With TASK, we obtain for a neutral Pd vacancy defect (8-fold site) in tetragonal Al4 La1 Pd2 Si1 (P4/nmm) (periodic cell with 32 atoms) a density of states within about 0.4 eV of the Fermi level of 0.314 states/eV per atom.

Calculations on HfZrAl3 (C2) with vdW-DF2 yield a density of states within about 0.4 eV of the Fermi level of 0.555 states/eV per atom.

With r²SCAN, we obtain for a neutral Ga antisite on the Al site in tetragonal Al2 Eu1 Ga2 (I4/mmm) (periodic cell with 25 atoms) a density of states within about 0.4 eV of the Fermi level of 0.573 states/eV per atom, a spin polarisation near the Fermi level of 55.14 %, a net spin moment of the cell of 35.34 μB and a largest spin moment on one atom of 6.506 μB.

Calculations on a neutral B interstitial in Fe3GaGe2 (P6/mmm) (36-atom cell) with GGA-PBEsol yield a density of states within about 0.4 eV of the Fermi level of 0.681 states/eV per atom, a spin polarisation near the Fermi level of -51.45 % and a largest spin moment on one atom of 1.588 μB.

With HSE, we obtain for a neutral Ag antisite on the Ga site (site 1 of 3) in monoclinic Ag2 Ga7 Sr3 (C2/m) (periodic cell with 36 atoms) a density of states within about 0.4 eV of the Fermi level of 0.344 states/eV per atom.

Calculations on a neutral Ti vacancy defect (next to 4 O) in tetragonal C1 O4 Ti8 (P4̄m2) (periodic cell with 26 atoms) with GGA-PBEsol yield a density of states within about 0.4 eV of the Fermi level of 0.642 states/eV per atom.

With optB88-vdW, we obtain for Ta replacing Y in tetragonal In9 La1 Y2 (P4/mmm) (site fraction 1/4) a density of states within about 0.4 eV of the Fermi level of 0.457 states/eV per atom.

With GGA-PBEsol, we obtain for cubic V (Pm3̄n) a density of states within about 0.4 eV of the Fermi level of 1.401 states/eV per atom.

Calculations on tetragonal C1 Cr1 N2 Ti2 (I4mm) with r²SCAN (remark: not the ground state) yield a density of states within about 0.4 eV of the Fermi level of 0.240 states/eV per atom, a spin polarisation near the Fermi level of -26.26 % and a largest spin moment on one atom of 2.389 μB.

Calculations on a neutral Al-on-Ni antisite (site 3 of 5) in Ni14GaAl (P4/mmm) (32-atom cell) with GGA-PBEsol yield a density of states within about 0.4 eV of the Fermi level of 1.338 states/eV per atom, a spin polarisation near the Fermi level of -30.43 %, a net spin moment of the cell of 8.07 μB and a largest spin moment on one atom of 0.446 μB.

With HSE, we obtain for B substituting for N in RuN2 (Pnnm) (1 in 16) a density of states within about 0.4 eV of the Fermi level of 0.214 states/eV per atom.

With r²SCAN, we obtain for monoclinic Mo1 Re1 S9 Te1 W3 (Cm) a density of states within about 0.4 eV of the Fermi level of 0.290 states/eV per atom, a spin polarisation near the Fermi level of 13.51 % and a largest spin moment on one atom of 0.587 μB.